Simulation summary

DFT-LDA predicts that Ag2Au in I4/mmm, #139 (under biaxial strain of +1% in the (001) plane) has a density of states within about 0.2 eV of the Fermi energy of 0.284 states/eV per atom and an average v_F of 11.62 10⁵ m/s.